DFT results

At the LAK with a full core hole on r2SCAN geometries level, the mean spectrum of 56 random O atoms in amorphous In-Ga-Zn oxide (In:Ga:Zn = 4:1:1) (defect-free, 1 eV broadening, energy scale calibrated to ZnO's measured peak) (remark: not checked against measurements; a learned potential made the glass) shows a cross-section at the top of the only O K-edge NEXAFS peak of 0.91 Mb.
According to r2SCAN with half a core hole, an O atom (neighbours Ga at 1.84 Å (which has 4 O), Ga at 1.89 Å (4 O), Ga at 1.92 Å (4 O); 2.33 Å from the defect) at an O vacancy (charge +2; the missing O was bonded to 3 Ga; nearest metals Ga at 1.9 Å, Ga at 2.2 Å, Ga at 2.3 Å, Ga at 3.0 Å and Ga at 3.5 Å) in amorphous Ga-Zn oxide (Ga:Zn = 5:1) (1 eV broadening, energy scale calibrated to ZnO's measured peak) (remark: not checked against measurements; a learned potential made the glass) has a cross section at the 1st of 2 maxima in the O K-edge NEXAFS spectrum of 1.19 Mb and an O K-edge XAS peak cross-section (peak 2 of 2) of 0.46 Mb.
According to LAK with a full core hole on r2SCAN geometries, an O atom (neighbours Ga at 1.88 Å (which has 4 O), Ga at 2.04 Å (5 O), In at 2.22 Å (6 O), In at 2.49 Å (5 O)) in a-InGaZnO4 cooled at a rate of 270 × 10¹² K/s (quenched configuration 5, free of defects, after an energy-lowering rearrangement, broadening width 1 eV, measured ZnO peak used as the energy calibration standard) (remark: not checked against measurements; a learned potential made the glass) has a cross section at the 1st of 2 maxima in the O K-edge NEXAFS spectrum of 1.13 Mb and an O K-edge XAS peak cross-section (peak 2 of 2) of 0.75 Mb.
According to LAK with a full core hole on r2SCAN geometries, an O atom (neighbours Zn at 1.96 Å (which has 4 O), In at 2.04 Å (5 O), In at 2.13 Å (6 O)) in amorphous In-Zn mixed oxide with a molar In-to-Zn ratio of 2:1 (defect-free, melt-quenched sample 6, broadened by 1 eV, energy scale aligned to the experimental peak of ZnO) (remark: not checked against measurements; a learned potential made the glass) has a cross section at the 1st of 3 maxima in the O K-edge NEXAFS spectrum of 0.91 Mb, an O K-edge XAS peak cross-section (peak 2 of 3) of 0.94 Mb and a σ_abs at the 3rd of 3 O K-edge peaks of 0.40 Mb.
At the r2SCAN with half a core hole level, an O atom (neighbours Zn at 1.90 Å (which has 4 O), In at 2.05 Å (5 O), In at 2.21 Å (4 O), In at 2.38 Å (6 O); 2.36 Å from the defect) at an O vacancy (charge 0; the missing O was bonded to 3 In; nearest metals In at 1.8 Å, In at 1.9 Å, In at 2.4 Å, Zn at 3.0 Å and In at 3.8 Å) in amorphous In-Zn oxide (In:Zn = 5:1) (1 eV broadening, energy scale calibrated to ZnO's measured peak) (remark: not checked against measurements; a learned potential made the glass) shows a cross section at the 1st of 4 maxima in the O K-edge NEXAFS spectrum of 0.73 Mb, an O K-edge XAS peak cross-section (peak 2 of 4) of 1.07 Mb, a σ_abs at the 3rd of 4 O K-edge peaks of 0.90 Mb and a σ_peak (O K-edge, peak 4 of 4) of 0.38 Mb.
At the LAK with a full core hole on r2SCAN geometries level, an O atom (neighbours Zn at 1.96 Å (which has 4 O), Zn at 1.98 Å (4 O), Zn at 2.02 Å (4 O), Zn at 2.09 Å (5 O)) in amorphous Ga-Zn mixed oxide with a molar Ga-to-Zn ratio of 1:1 (defect-free, melt-quenched sample 2, broadened by 1 eV, energy scale aligned to the experimental peak of ZnO) (remark: not checked against measurements; a learned potential made the glass) shows a cross section at the 1st of 2 maxima in the O K-edge NEXAFS spectrum of 0.94 Mb and an O K-edge XAS peak cross-section (peak 2 of 2) of 1.12 Mb.
According to LAK with a full core hole on r2SCAN geometries, an O atom (neighbours Ga at 1.87 Å (which has 4 O), Zn at 2.08 Å (4 O), In at 2.18 Å (6 O), In at 2.40 Å (6 O); 2.6 Å from the defect) at an O vacancy (charge +2; the missing O was bonded to 1 In and 2 Ga; nearest metals In at 2.4 Å, Ga at 2.4 Å, Zn at 2.7 Å, Zn at 2.8 Å and Zn at 3.0 Å) in amorphous InGaZnO_x (In/Ga/Zn molar ratio 1/2/1) (broadening of 1 eV, energy axis shifted so the ZnO peak matches experiment) (remark: not checked against measurements; a learned potential made the glass) has a cross section at the 1st of 2 maxima in the O K-edge NEXAFS spectrum of 1.18 Mb and an O K-edge XAS peak cross-section (peak 2 of 2) of 0.88 Mb.
According to LAK with a full core hole on r2SCAN geometries, an O atom (neighbours Ga at 1.86 Å (which has 4 O), Ga at 1.94 Å (5 O), Zn at 2.05 Å (5 O), In at 2.36 Å (6 O); 2.26 Å from the defect) at an O vacancy (charge +2; the missing O was bonded to 1 In, 2 Ga and 1 Zn; nearest metals In at 2.3 Å, Ga at 2.3 Å, Ga at 2.4 Å, Zn at 2.9 Å and Ga at 3.0 Å) in amorphous In-Ga-Zn oxide (In:Ga:Zn = 3:2:1) (1 eV broadening, energy scale calibrated to ZnO's measured peak) (remark: not checked against measurements; a learned potential made the glass) has a cross section at the 1st of 3 maxima in the O K-edge NEXAFS spectrum of 1.10 Mb, an O K-edge XAS peak cross-section (peak 2 of 3) of 0.77 Mb and a σ_abs at the 3rd of 3 O K-edge peaks of 0.76 Mb.
According to r2SCAN with a full core hole, an O atom (neighbours Ga at 1.84 Å (which has 5 O), Ga at 1.85 Å (4 O), In at 2.07 Å (6 O)) in amorphous In-Ga-Zn oxide (In:Ga:Zn = 2:3:1) (defect-free, quenched sample 6, 1 eV broadening, energy scale calibrated to ZnO's measured peak) (remark: not checked against measurements; a learned potential made the glass) has a cross section at the 1st of 4 maxima in the O K-edge NEXAFS spectrum of 0.86 Mb, an O K-edge XAS peak cross-section (peak 2 of 4) of 0.84 Mb, a σ_abs at the 3rd of 4 O K-edge peaks of 0.99 Mb and a σ_peak (O K-edge, peak 4 of 4) of 0.65 Mb.
At the r2SCAN with half a core hole level, an O atom (neighbours Ga at 1.91 Å (which has 5 O), Ga at 1.97 Å (5 O), In at 2.12 Å (6 O)) in amorphous InGaZnO_x (In/Ga/Zn molar ratio 1/4/1) (defect-free, melt-quenched sample 8, broadened by 1 eV, energy scale aligned to the experimental peak of ZnO) (remark: not checked against measurements; a learned potential made the glass) shows a cross section at the 1st of 3 maxima in the O K-edge NEXAFS spectrum of 1.29 Mb, an O K-edge XAS peak cross-section (peak 2 of 3) of 0.76 Mb and a σ_abs at the 3rd of 3 O K-edge peaks of 0.80 Mb.
According to r2SCAN with a full core hole, an O atom (neighbours Ga at 1.84 Å (which has 5 O), Ga at 1.90 Å (5 O), In at 2.12 Å (6 O)) in amorphous In-Ga mixed oxide with a molar In-to-Ga ratio of 1:2 (defect-free, melt-quenched sample 4, broadened by 1 eV, energy scale aligned to the experimental peak of ZnO) (remark: not checked against measurements; a learned potential made the glass) has a cross section at the 1st of 2 maxima in the O K-edge NEXAFS spectrum of 0.95 Mb and an O K-edge XAS peak cross-section (peak 2 of 2) of 0.83 Mb.
According to r2SCAN with half a core hole, an O atom (of a hydroxyl; neighbours Ga at 1.92 Å (which has 4 O), Zn at 2.01 Å (4 O), Zn at 2.18 Å (4 O); H at 0.985 Å; 0.98 Å from the defect) at interstitial H (charge +1; as a hydroxyl; nearest metals Ga at 2.4 Å, Zn at 2.5 Å, Ga at 2.7 Å, Ga at 2.8 Å and Zn at 2.8 Å) in amorphous Ga-Zn mixed oxide with a molar Ga-to-Zn ratio of 2:1 (broadening of 1 eV, energy axis shifted so the ZnO peak matches experiment) (remark: not checked against measurements; a learned potential made the glass) has a cross section at the 1st of 2 maxima in the O K-edge NEXAFS spectrum of 1.45 Mb and an O K-edge XAS peak cross-section (peak 2 of 2) of 1.14 Mb.
According to LAK with a full core hole on r2SCAN geometries, an O atom (neighbours Ga at 1.90 Å (which has 4 O), Ga at 1.94 Å (4 O), Ga at 2.03 Å (6 O), In at 2.38 Å (6 O); 3.9 Å from the defect) at an O vacancy (charge +2; the missing O was bonded to 3 Ga; nearest metals Ga at 2.2 Å, Ga at 2.2 Å, Ga at 2.8 Å, Ga at 2.9 Å and Ga at 3.5 Å) in amorphous In-Ga mixed oxide with a molar In-to-Ga ratio of 1:1 (broadening of 1 eV, energy axis shifted so the ZnO peak matches experiment) (remark: not checked against measurements; a learned potential made the glass) has a cross section at the 1st of 2 maxima in the O K-edge NEXAFS spectrum of 1.42 Mb and an O K-edge XAS peak cross-section (peak 2 of 2) of 0.86 Mb.
According to r2SCAN with half a core hole, an O atom (neighbours Ga at 1.92 Å (which has 5 O), Zn at 1.94 Å (4 O), In at 2.10 Å (6 O)) in amorphous InGaZnO_x (In/Ga/Zn molar ratio 2/1/3) (defect-free, melt-quenched sample 1, broadened by 1 eV, energy scale aligned to the experimental peak of ZnO) (remark: not checked against measurements; a learned potential made the glass) has a cross section at the 1st of 3 maxima in the O K-edge NEXAFS spectrum of 1.18 Mb, an O K-edge XAS peak cross-section (peak 2 of 3) of 0.88 Mb and a σ_abs at the 3rd of 3 O K-edge peaks of 0.59 Mb.
At the r2SCAN with a full core hole level, an O atom (of a hydroxyl; neighbours Zn at 1.99 Å (which has 4 O), In at 2.17 Å (6 O), Ga at 2.27 Å (5 O); H at 0.982 Å; 0.98 Å from the defect) at interstitial H (charge +1; as a hydroxyl; nearest metals Zn at 2.3 Å, Ga at 2.6 Å, Ga at 2.7 Å, In at 2.9 Å and Zn at 2.9 Å) in amorphous InGaZnO_x (In/Ga/Zn molar ratio 1/1/4) (broadening of 1 eV, energy axis shifted so the ZnO peak matches experiment) (remark: not checked against measurements; a learned potential made the glass) shows a cross section at the 1st of 3 maxima in the O K-edge NEXAFS spectrum of 1.11 Mb, an O K-edge XAS peak cross-section (peak 2 of 3) of 1.39 Mb and a σ_abs at the 3rd of 3 O K-edge peaks of 0.50 Mb.
According to r2SCAN with half a core hole, an O atom (neighbours Ga at 1.88 Å (which has 4 O), Zn at 1.96 Å (4 O), Zn at 2.09 Å (4 O), Zn at 2.18 Å (4 O); 2.66 Å from the defect) at an O vacancy (charge +2; the missing O was bonded to 1 Ga and 2 Zn; nearest metals Zn at 2.3 Å, Zn at 2.6 Å, Zn at 2.7 Å, Zn at 2.7 Å and Ga at 3.1 Å) in amorphous Ga-Zn mixed oxide with a molar Ga-to-Zn ratio of 1:5 (broadening of 1 eV, energy axis shifted so the ZnO peak matches experiment) (remark: not checked against measurements; a learned potential made the glass; includes a lasting rearrangement of the glass) has a cross section at the 1st of 5 maxima in the O K-edge NEXAFS spectrum of 0.90 Mb, an O K-edge XAS peak cross-section (peak 2 of 5) of 1.01 Mb, a σ_abs at the 3rd of 5 O K-edge peaks of 0.96 Mb, a σ_peak (O K-edge, peak 4 of 5) of 0.92 Mb and a σ_peak (O K-edge, peak 5 of 5) of 0.71 Mb.
At the r2SCAN with half a core hole level, an O atom (neighbours In at 2.02 Å (which has 5 O), In at 2.08 Å (5 O), In at 2.12 Å (6 O)) in amorphous InGaZnO_x (In/Ga/Zn molar ratio 10/1/1) (defect-free, melt-quenched sample 7, broadened by 1 eV, energy scale aligned to the experimental peak of ZnO) (remark: not checked against measurements; a learned potential made the glass) shows a cross section at the 1st of 3 maxima in the O K-edge NEXAFS spectrum of 0.90 Mb, an O K-edge XAS peak cross-section (peak 2 of 3) of 1.02 Mb and a σ_abs at the 3rd of 3 O K-edge peaks of 0.91 Mb.
At the LAK with a full core hole on r2SCAN geometries level, an O atom (neighbours Ga at 1.93 Å (which has 4 O), Zn at 1.97 Å (4 O), Zn at 1.99 Å (3 O), In at 2.16 Å (5 O); 2.54 Å from the defect) at an O vacancy (charge +2; the missing O was bonded to 1 Ga and 3 Zn; nearest metals Zn at 2.0 Å, Zn at 2.5 Å, Zn at 2.8 Å, Zn at 2.8 Å and Ga at 3.0 Å) in amorphous In-Ga-Zn oxide (In:Ga:Zn = 1:3:6) (1 eV broadening, energy scale calibrated to ZnO's measured peak) (remark: not checked against measurements; a learned potential made the glass; includes a lasting rearrangement of the glass) shows a cross section at the 1st of 3 maxima in the O K-edge NEXAFS spectrum of 1.33 Mb, an O K-edge XAS peak cross-section (peak 2 of 3) of 0.65 Mb and a σ_abs at the 3rd of 3 O K-edge peaks of 0.43 Mb.
At the r2SCAN with half a core hole level, an O atom (neighbours Zn at 1.90 Å (which has 4 O), Zn at 1.90 Å (4 O), In at 2.09 Å (6 O)) in amorphous In-Zn oxide (In:Zn = 1:5) (defect-free, quenched sample 3, 1 eV broadening, energy scale calibrated to ZnO's measured peak) (remark: not checked against measurements; a learned potential made the glass) shows a cross section at the 1st of 3 maxima in the O K-edge NEXAFS spectrum of 0.87 Mb, an O K-edge XAS peak cross-section (peak 2 of 3) of 0.98 Mb and a σ_abs at the 3rd of 3 O K-edge peaks of 0.45 Mb.
At the r2SCAN with a full core hole level, an O atom (neighbours Zn at 1.97 Å (which has 4 O), Zn at 1.97 Å (4 O), Ga at 2.00 Å (5 O), Zn at 2.08 Å (4 O); 2.56 Å from the defect) at an O vacancy (charge +2; the missing O was bonded to 4 Zn; nearest metals Zn at 1.9 Å, Zn at 2.2 Å, Zn at 2.4 Å, Zn at 2.7 Å and Zn at 2.9 Å) in amorphous InGaZnO_x (In/Ga/Zn molar ratio 1/1/2) (broadening of 1 eV, energy axis shifted so the ZnO peak matches experiment) (remark: not checked against measurements; a learned potential made the glass) shows a cross section at the 1st of 2 maxima in the O K-edge NEXAFS spectrum of 0.92 Mb and an O K-edge XAS peak cross-section (peak 2 of 2) of 0.78 Mb.
At the r2SCAN with a full core hole level, an O atom (neighbours Ga at 1.83 Å (which has 4 O), Zn at 2.03 Å (4 O), Zn at 2.03 Å (4 O), Zn at 2.11 Å (5 O)) in amorphous Ga-Zn mixed oxide with a molar Ga-to-Zn ratio of 1:2 (defect-free, melt-quenched sample 3, broadened by 1 eV, energy scale aligned to the experimental peak of ZnO) (remark: not checked against measurements; a learned potential made the glass) shows a cross section at the 1st of 2 maxima in the O K-edge NEXAFS spectrum of 1.18 Mb and an O K-edge XAS peak cross-section (peak 2 of 2) of 0.47 Mb.
According to LAK with a full core hole on r2SCAN geometries, an O atom (neighbours In at 2.08 Å (which has 5 O), Zn at 2.17 Å (4 O), In at 2.17 Å (5 O), In at 2.23 Å (6 O); 2.51 Å from the defect) at an O vacancy (charge 0; the missing O was bonded to 1 In, 1 Ga and 2 Zn; nearest metals Ga at 1.5 Å, Zn at 1.7 Å, Zn at 2.1 Å, In at 2.4 Å and Zn at 3.4 Å) in amorphous InGaZnO_x (In/Ga/Zn molar ratio 4/2/3) (broadening of 1 eV, energy axis shifted so the ZnO peak matches experiment) (remark: not checked against measurements; a learned potential made the glass) has a cross section at the 1st of 4 maxima in the O K-edge NEXAFS spectrum of 1.16 Mb, an O K-edge XAS peak cross-section (peak 2 of 4) of 0.52 Mb, a σ_abs at the 3rd of 4 O K-edge peaks of 0.58 Mb and a σ_peak (O K-edge, peak 4 of 4) of 0.59 Mb.
At the LAK with a full core hole on r2SCAN geometries level, an O atom (of a hydroxyl; neighbours Zn at 2.08 Å (which has 4 O), In at 2.17 Å (6 O), Zn at 2.21 Å (6 O); H at 0.972 Å; 0.97 Å from the defect) at interstitial H (charge +1; as a hydroxyl; nearest metals Zn at 2.5 Å, In at 2.6 Å, Zn at 2.7 Å, Ga at 2.9 Å and Zn at 2.9 Å) in amorphous InGaZnO_x (In/Ga/Zn molar ratio 2/1/1) (broadening of 1 eV, energy axis shifted so the ZnO peak matches experiment) (remark: not checked against measurements; a learned potential made the glass; includes a lasting rearrangement of the glass) shows a cross-section at the top of the only O K-edge NEXAFS peak of 1.47 Mb.
At the r2SCAN with half a core hole level, an O atom (neighbours In at 2.12 Å (which has 5 O), In at 2.15 Å (5 O), In at 2.18 Å (6 O), In at 2.36 Å (6 O)) in amorphous InGaZnO_x (In/Ga/Zn molar ratio 3/1/1) (defect-free, melt-quenched sample 5, broadened by 1 eV, energy scale aligned to the experimental peak of ZnO) (remark: not checked against measurements; a learned potential made the glass) shows a cross section at the 1st of 3 maxima in the O K-edge NEXAFS spectrum of 1.28 Mb, an O K-edge XAS peak cross-section (peak 2 of 3) of 0.82 Mb and a σ_abs at the 3rd of 3 O K-edge peaks of 0.43 Mb.